Simulation summary

| Crystal | Case | Theory | Remark | Result |
|---|---|---|---|---|
| am-SiO2 with 4.1 F per nm² of surface | ligand transfer F* + SiCl2(CH3)2 → Cl* + SiFCl(CH3)2, which hands Cl to a top Si atom (originally bonded to 3 O and 1 F), surface area of 1.45 nm² per cell | HSE06-D3(BJ)//r2SCAN+rVV10 | r2SCAN+rVV10 missed its lab check on barriers; one patch of a glass that a learned potential made | activation barrier (from the adsorbed state) 1.97 eV; transition-state energy (relative to the separated reactants) 1.32 eV; reverse barrier (from the adsorbed products) 1.51 eV; overall barrier (largest rise from any state to a later one, desorption included) 1.97 eV |
| bare Si(001)-2×1 surface | reaction GeH3C4H9(g) → GeH2C4H9* + H* (dissociative adsorption) at the two atoms of one dimer (bare Si and bare Si), A = 2.36 nm² per surface cell | HSE06-D3(BJ)//r2SCAN+rVV10 | r2SCAN+rVV10 missed its lab check on barriers | activation barrier (from the adsorbed state) 0.32 eV; transition-state energy (relative to the separated reactants) -0.70 eV; reverse barrier 2.14 eV |